Calculated properties

1. bare Si0.5Ge0.5(100)-p(2×2) with asymmetric dimers, one impact of a neutral 50 eV Ar atom, incident at 55° from the normal, on a line that passes 0.66 Å from Si 3.0 Å below the top and 1.91 Å from Si 1.8 Å below the top, slab at 0 K: r²SCAN molecular dynamics (remark: one trajectory, not a mean) greatest depth of the Ar (below the host's highest atom, negative above it) 1.84 Å, closest approach of the projectile to any Ge atom 1.68 Å, closest approach of the projectile to any Si atom 1.55 Å, greatest recoil energy of any of the slab's Si atoms 10.65 eV, greatest recoil energy of any of the slab's Ge atoms 7.60 eV
2. beta-Si3N4, pair made of a vacancy on the N sublattice and substitutional Ti on the Si site (V_N–Ti_Si), nitrogen site having 3 silicon neighbours, mean distance 1.73 Å, excess of spin-up over spin-down worth 1 μB at charge 0 and 0 μB at charge -1: DD-r²SCAN (remark: such values missed their lab check) vertical emission energy if radiative (electron capture at charge 0) 2.55 eV, vertical photoionization energy (electron release from charge -1) 4.42 eV, vertical emission energy if radiative (hole capture at charge -1) 2.53 eV, vertical photoionization energy (hole release from charge 0) 4.40 eV
3. Mg_Ga substituent at a Ga dangling-bond site with three N back-bonds near the SiO2/polar-Al0.25Ga0.75N interfaces, Al0.25Ga0.75N side of interface 1 with SiO2 (Al0.25Ga0.75N(0001), metal polarity), distance 0.6 Å: HISS (remark: one site in one model; a metastable level in HSE06; includes a wider rearrangement of the stack; a broken-symmetry spin state; its depth differs with its charge; the same calculation in HSE06 missed its lab check) transition level above valence band of Al0.25Ga0.75N (+2/+1) 0.49 eV
4. dissociation of adsorbed TiF4 into adsorbed TiF3 and F on the Si/Ti-terminated Ti5Si3(0001) surface: harmonic transition-state theory on rev-vdW-DF2 (remark: this method missed its lab check on barriers; the program warned about an electronic state; the saddle has no imaginary mode on a rigid slab) log10 of the forward rate constant in s⁻¹ (200 °C) 12.3, log10 of the forward rate constant in s⁻¹ (300 °C) 12.3, log10 of the forward rate constant in s⁻¹ (400 °C) 12.3, log10 of the backward rate constant in s⁻¹ (300 °C, per site at unit coverages) 1.6
5. Si2Cl6* → SiCl2SiCl3* + Cl* on the Si-terminated tetragonal MoSi2(112) surface with 8.1 CO/nm² preadsorbed, in-plane cell area 1.24 nm²: optB88-vdW//rev-vdW-DF2 (remark: the same calculation in rev-vdW-DF2 missed its lab check on clean surfaces' barriers; the layer has a lower arrangement that the search missed; the surface itself rearranges; the layer rearranges into a lower form than its reference; may include a further rebuilding of the surface; only an estimate, as no saddle converged) energy of the transition state relative to the gas-phase reactant 0.89 eV
6. single Mg adatom on Si(100)-(2×1), with one OH and one H on each dimer, and every OH on the same side of the row: HSE06//r²SCAN+rVV10 (remark: the same calculation in r2SCAN+rVV10 missed its lab check on barriers; the adatom is only metastable, as it can react with the surface) hopping diffusion barrier in the second easiest direction 0.314 eV
7. unpassivated GaAs(110) surface, etch step *GaBr + HBr(g) → *GaBr-Br + H (on 1 As), where Br is shared with Ga (HBr splitting its H-Br bond; once the site has reacted with 1 HBr), simulation cell of 1.35 nm²: r²SCAN+rVV10 (remark: not checked against measurements; a barrierless path may exist; a higher saddle may lie on the way; the molecule first splits at other atoms; the saddle covers only a later part of the step; the saddle covers only part of the step) reverse barrier 0.08 eV
8. non-crystalline Ga-Zn oxide of metal composition Ga:Zn = 1:2, Ga atom (bonded to 4 O; 2.65 Å from the defect) at an O vacancy (charge +2; the missing O was bonded to 2 Ga and 2 Zn; nearest metals Zn at 2.1 Å, Ga at 2.5 Å, Ga at 2.6 Å, Ga at 2.6 Å and Zn at 2.7 Å): LAK on r²SCAN geometries (remark: such values missed their lab check; a learned potential made the glass) quadrupole coupling C_Q of ⁷¹Ga 23.6 MHz
9. 4H-SiC (P63mc, hexagonal), pair made of a vacancy on the Si sublattice and a C-on-Si antisite defect (V_Si–C_Si), hk configuration on Si sites, total magnetic moment 2 μ_B for q = -2 and 1 μ_B for q = -3: DD-r²SCAN (remark: the spin is unsure) mass-weighted displacement ΔQ between the charge states (-2/-3) 0.71 amu^½ Å, largest displacement of an atom between the charge states (-2/-3) 0.07 Å
10. polar orthorhombic (Pca21) ZrO2 with Er on 6.25% of the cation sites and compensating vacancies on 1.56% of the O sites, biaxially strained (0%) (111) film, single Zr30Er2O63 SQS, coherent polarization reversal, O-crossing path through Pbcm (cation planes traversed): DFT (PBEsol) (remark: the same calculation in r2SCAN+rVV10 missed its lab check; real films switch at far lower fields) intrinsic coercive field from the path's steepest slope (forward) 16.4 MV/cm, intrinsic coercive field from the path's steepest slope (backward) 15.0 MV/cm
11. gas-phase abstraction Nb((CH3)3CN)(N(CH3)2)3 + CH3 → Nb((CH3)3CN)(CH3NCH2)(N(CH3)2)2 + CH4: transition-state theory with Eckart tunneling on PBE0-D3(BJ)//ωB97X-D3(BJ) (remark: not checked against measurements) log10 of the rate constant in cm³ molecule⁻¹ s⁻¹ (100 °C, high-pressure limit) -14.9, log10 of the rate constant in cm³ molecule⁻¹ s⁻¹ (200 °C, high-pressure limit) -14.5, log10 of the rate constant in cm³ molecule⁻¹ s⁻¹ (300 °C, high-pressure limit) -14.2, log10 of the rate constant in cm³ molecule⁻¹ s⁻¹ (400 °C, high-pressure limit) -14.0
12. gas-phase reaction between Pt(CH3)2(CO)2 and atomic O yielding Pt(CH2)(CH3)(CO)2 and OH by abstraction: CCSD(T)//ωB97X-D3(BJ) (remark: the same calculation in ωB97M-V missed its lab check on activation energies; its basis overbinds saddles with such heavy atoms, so the barrier is probably too low) activation enthalpy at 298 K (from separated reactants, triplet path) 17.8 kJ/mol
13. α-cristobalite SiO2(101) with a single-silanol density of 4.9 nm⁻², reaction O-SiH3* + MeNH2 → O-SiH2(NHMe)* + H2 (co-reactant's ligand exchange; following O-H* + SiH3(NiPr2) → O-SiH3* + HNiPr2; the grafted Si is bonded to one O of the surface), in-plane supercell area of 1.63 nm²: transition-state theory on HSE06-D3(BJ)//r²SCAN+rVV10 with a ωB97M-V cluster correction (remark: r2SCAN+rVV10 missed its lab check on barriers; a higher saddle may lie on the way) log10 of the rate of crossing the barrier in s⁻¹ (from the gas at 1 Torr, per free site, 100 °C) -9.0, log10 of the rate of crossing the barrier in s⁻¹ (from the gas at 1 Torr, per free site, 200 °C) -7.2, log10 of the rate of crossing the barrier in s⁻¹ (from the gas at 1 Torr, per free site, 300 °C) -6.1, log10 of the rate of crossing the barrier in s⁻¹ (from the gas at 1 Torr, per free site, 400 °C) -5.3, log10 of the rate constant of crossing the barrier in s⁻¹ (from the adsorbed state, 100 °C) -8.7, log10 of the rate constant of crossing the barrier in s⁻¹ (from the adsorbed state, 200 °C) -4.7
14. 2H-AlN, substitutional Tc on the Al site (Tc_Al), spin magnetic moments of 4 and 5 μB in charge states 0 and -1, respectively, metastable in charge state 0: DD-r²SCAN (remark: such values missed their lab check) emission width at 0 K (electron capture at charge 0) 0.55 eV, emission width at 0 K (hole capture at charge -1) 0.52 eV
15. amorphous In-Zn oxide (In:Zn = 1:3), O atom (bonded to 1 In and 3 Zn; 3.20 Å from the defect) at an O vacancy (charge 0; the missing O was bonded to 1 In and 3 Zn; nearest metals Zn at 1.8 Å, Zn at 1.9 Å, In at 2.2 Å, Zn at 2.8 Å and Zn at 3.4 Å): LAK on r²SCAN geometries (remark: such values missed their lab check; a learned potential made the glass) quadrupole coupling C_Q of ¹⁷O 3.12 MHz
16. Sb-doped MgZnO2 (Pmc2₁) with 3.12% of the Mg sites replaced by Sb (6.6×10²⁰ cm⁻³), periodically doped ordered alloy, neutral impurities, r2SCAN cell parameters from before doping, excluding SOC: TASK on r²SCAN geometries (remark: not checked against measurements) mean energy of the Sb p level in the conduction band (above the valence band edge) 4.70 eV, bottom of the Sb p level in the conduction band (above the valence band edge) 4.55 eV, top of the Sb p level in the conduction band (above the valence band edge) 4.77 eV, filling of the Sb p level in the conduction band 0.0 %, share on Sb of the Sb p level in the conduction band 41 %
17. OH-terminated m-ZrO2(-111) (4.5 bridging OH nm⁻²), F atom (bonded to Xe) of intact adsorbed XeF2, areal coverage of 0.75 per square nanometer: r²SCAN on r²SCAN+rVV10 geometries (remark: at best metastable, as a reacted form is lower) Bader charge of F (ground state) -0.57 e
18. polar orthorhombic ZrO2 (space group Pca2_1) with 3.12% of the cations replaced by Al and 1.56% of the anions replaced by Cl, unstressed, one Zr31AlO63Cl SQS, uniform polarization inversion, SA-type oxygen displacement across the cation planes, Pbcm structure on the path: r²SCAN+rVV10 (remark: this method missed its lab check; real films switch at far lower fields) intrinsic coercive field from the path's steepest slope (forward) 13.4 MV/cm, intrinsic coercive field from the path's steepest slope (backward) 13.4 MV/cm
19. one F atom replacing one O atom in a-InGaZnO4 cooled at a rate of 3 K ps⁻¹, nearest neighbors of the original O atom: Ga (1.88 Å), Zn (2.02 Å), Zn (2.10 Å), In (2.29 Å): HISS (remark: a learned potential made the glass; not checked against measurements; one site in one model) Fermi level, counted upwards from the conduction band minimum, at which the ion takes two electrons and parts into a neutral O vacancy and a distant ion (charge +1) 0.63 eV
20. P42/nmc tetragonal Hf0.25Zr0.75O2, La on 12.5% of cation sites, compensating O vacancies on 3.12% of O sites, stress-free, Zr21Hf7La4O62 SQS supercell, one configuration: r²SCAN+rVV10 (remark: not checked against measurements; the tetragonal cell is distorted, and is tetragonal only on average) Hill bulk modulus 203 GPa, Hill shear modulus 65 GPa
21. non-crystalline In-Zn oxide of metal composition In:Zn = 2:1, O atom (bonded to 2 In and 1 Zn; 3.54 Å from the defect) at interstitial H (charge -1; as a hydroxyl; nearest metals Zn at 2.4 Å, In at 2.8 Å, In at 2.9 Å, In at 3.0 Å and In at 3.1 Å): LAK on r²SCAN geometries (remark: such values missed their lab check; a learned potential made the glass; metals trap two of the electrons, and in HSE06 such forms are almost never as stable as charge +1) quadrupole coupling C_Q of ¹⁷O -3.07 MHz
22. Cu3Al (Pmmn, orthorhombic), freestanding 1.26-nm-thick (100)-oriented thin film, 6-layer slab, cell setting with a shorter than b: PBEsol on rescaled r²SCAN geometries (remark: this method missed its lab check on elements' work functions) work function 4.89 eV
23. GaN(10-10), with one NH2 on each top Ga and one H on each top N, reaction NH2* + HCOOH → O2CH* + NH3 (surface group's replacement), 0.99 nm² cell: HSE06-D3(BJ)//r²SCAN+rVV10 computed gap of the thin slab with its surface states (before the step) 3.57 eV, highest occupied level of the slab (before the step, relative to vacuum) -5.72 eV, lowest unoccupied level of the slab (before the step, relative to vacuum) -2.15 eV, computed gap of the thin slab with its surface states (after the step, with any gaseous product gone) 3.59 eV, highest occupied level of the slab (after the step, with any gaseous product gone, relative to vacuum) -6.14 eV, lowest unoccupied level of the slab (after the step, with any gaseous product gone, relative to vacuum) -2.55 eV
24. MoI4 + HI → MoHI5 (gas phase, oxidative addition): PW6B95-D3(BJ) on a saddle from the learned potential OrbMol-v2 (remark: not checked against measurements; DFT didn't confirm this saddle) transition-state electronic energy relative to the separated reactants (singlet path) 78.9 kJ/mol